Simulation summary

The (11-20) surface of rhombohedral ZnLa₃N in #167 (7.0 Å thick film) was studied in r2SCAN, where its surface energy σ equals 0.88 J/m^2.